DFT results

We ran dielectric-dependent range-separated hybrid r2SCAN on Sn on B's site beside Cl on N's site in free-standing monolayer h-BN (remark: such values missed their lab check) and found that its charge-state transition level (+/0) referenced to the VBM is 2.43 eV, its vacuum-aligned ε(+1/0) is -5.42 eV, its charge-state transition level (0/-) referenced to the VBM is 4.88 eV and its vacuum-aligned ε(0/-1) is -2.97 eV.
We ran transition-state theory on optB88-vdW//r2SCAN+rVV10 on the reaction imidazole → N2C3H3* + H* (by N-H scission) on clean Cu(111) surface (0.88 nm² periodic slab, gas held at 10 Pa) (remark: r2SCAN+rVV10 missed its lab check on sticking probabilities; assumes that the H is carried off; with estimated vibrations) and found that its log10 of the net rate per site in s⁻¹ at 150 °C, for this reaction in the absence of competing ones is -5.3, its log10 of the net rate per site in s⁻¹ at 250 °C, for this reaction in the absence of competing ones is -4.2, its log10 of the net rate per site in s⁻¹ at 350 °C, for this reaction in the absence of competing ones is -3.5 and its log10 of the net rate per site in s⁻¹ at 450 °C, for this reaction in the absence of competing ones is -2.9.
When hexagonal Ru (30-31) (P63/mmc) (vicinal, unreconstructed, terrace plane: (10-10), terrace termination: short d_12, edge termination: lowest PBEsol energy, min. CN: 8 (Ru)) is calculated with r2SCAN+rVV10 on rescaled PBEsol geometries (remark: not checked against measurements), the surface energy per unit area is 3.62 J/m².
When a Zr atom (in a molecule with no bond to the surface; bonded to 3 N and 5 C) of intact adsorbed ZrCp(NMe2)3 on amorphous SiO2 with 4.1 OH per nm² (coverage 0.69 per nm²) is calculated with HSE06 ΔSCF on r2SCAN+rVV10 geometries (remark: its lab check passed, but had no case like this; one small patch, and a learned potential made the glass; the surface is metastable, as it has a lower form; its calibration, in a metal, may not carry over; at best metastable, as a reacted form is lower; less sure for a transition metal in a compound), the binding energy E_b of the zirconium 3d5/2 level with respect to the vacuum level of the surface without adsorbates (calibrated to one measured line) is 186.27 eV.
When the aqueous cleavage of the Si-O bond of Si(OSiH3)F2-OSiH3 (a cluster model of SiO2) by NH2OH (by its O) (3 further explicit waters, etchant at 1 mol/L, an alternative to the lowest path found, associative path) is calculated with ωB97M-V/C-PCM//B3LYP-D4 (remark: this method missed its lab check), the Gibbs energy of activation at 25 °C taken as the largest increase from the reactants or any preceding minimum is 64.1 kJ mol⁻¹.
We ran DFT (r2SCAN) on diffusion of the Ni self-interstitial along the (110) twin boundary in MnP-type NiSi (remark: not checked against measurements) and found that its energy of the defect at the boundary minus that of the same defect in bulk NiSi is -0.12 eV.
When the reaction of Ge(OH)3(OGeF(OH)2) with H2O2 in water to yield GeF(OH)2(OOH) and Ge(OH)4 (in pure water, 1 M undissociated molecules, continuum solvation only) is calculated with r2SCAN-D4/SMD//B3LYP-D4 (remark: checked against only a few measurements), the ΔG at 25 °C is 14.7 kJ mol⁻¹.
When wurtzite Al0.67Sc0.33N with Hf on 4.17% of the cation sites and C on 4.17% of the anion sites (stress-free, one quasi-random Al30Sc16Hf2C2N46 cell) is calculated with r2SCAN+rVV10, the Al effective coordination number is 4.0, the average bond distance of Al to its bonded neighbors is 1.915 Å, the Sc effective coordination number is 4.0, the average bond distance of Sc to its bonded neighbors is 2.085 Å, the Hf effective coordination number is 4.3 and the average bond distance of Hf to its bonded neighbors is 2.092 Å.
When the gas-phase reaction TiCp(NMe2)3 + H2 → TiCpH(NMe2)2 + HNMe2 is calculated with transition-state theory on ωB97M(2)//PBE0-D3(BJ) (remark: not checked against measurements), the log10 of the pseudo-first-order rate constant in s⁻¹ at 100 Pa of co-reactant and 200 °C is -10.9, the log10 of the pseudo-first-order rate constant in s⁻¹ at 100 Pa of co-reactant and 300 °C is -8.4 and the log10 of the pseudo-first-order rate constant in s⁻¹ at 100 Pa of co-reactant and 400 °C is -6.7.
We ran HSE06 on r2SCAN+rVV10 geometries on polar orthorhombic (Pca21) ZrO2 with Ca on 3.12% of the cation sites and compensating vacancies on 1.56% of the O sites ((001) epitaxial film, 0% biaxial strain, alloy modeled by one Zr31CaO63 SQS, polarization reversal of 32 formula units along the lowest path found without constraints) (remark: not checked against measurements) and found that its energy barrier for polarization reversal is 28.3 meV per formula unit.
We ran DFT (LDA) on tetragonal (P42/nmc) ZrO2 with Sc on 12.5% of the cation sites and Nb on 12.5% of the cation sites (stress-free, one quasi-random Zr24Sc4Nb4O64 cell) (remark: not checked against measurements) and found that its average high-frequency dielectric constant ε_∞ is 5.69.
When the CsCl-type RhAl(110) / 8 Cl atoms per nm² / CsCl-type RhAl(110) junction (listed from the bottom up, close-packed rows parallel) is calculated with DFT-PBEsol (remark: the same calculation in r2SCAN missed its lab check; an idealized interface), the W_sep,min is 0.32 J/m².
When the electron-induced heterolytic cleavage WF2Cl3 → WF2Cl2⁺ + Cl⁻ in the gas phase is calculated with ωB97M-V//ωB97X-D3(BJ) (remark: not checked against measurements), the thermochemical threshold at 0 K is 8.00 eV.
We ran ωB97M-V//ωB97X-D3(BJ) on the gas-phase dissociation Mo(iPrCp)2H⁺ (rearranged) → Mo(iPrCp)H⁺ + iPrCp (remark: not checked against measurements; a ground state's spin is unsure) and found that its energy change on dissociation at 0 K is 5.28 eV.
We ran harmonic transition-state theory on rev-vdW-DF2 on the reaction Ta(CH3NCH2)(N(CH3)2)4* → Ta(N(CH3)2)4* + CH3NCH2* on Al-terminated Al3Ta(110) (remark: this method missed its lab check on barriers) and found that its log10 of the forward rate constant in s⁻¹ at 200 °C is 3.6, its log10 of the forward rate constant in s⁻¹ at 300 °C is 5.4, its log10 of the forward rate constant in s⁻¹ at 400 °C is 6.8 and its log10 of the reverse reaction rate per site in s⁻¹ at unit coverages and 300 °C is -0.4.
When Zn(acac) adsorbed on Ir(111) (acac: acetylacetonate) is calculated with optB88-vdW//rev-vdW-DF2 (remark: the same calculation in rev-vdW-DF2 missed its lab check), the E_f (vs. Zn(s), CH4(g), H2O(g), H2(g)) is 3.23 eV.